When Mo5GeB2 in I4/mcm is calculated with r2SCAN, the DOS at the Fermi level is 0.60 per eV per atom.

When La2CuAu3 in Pmm2 is calculated with r2SCAN, the DOS at the Fermi level is 0.65 per eV per atom.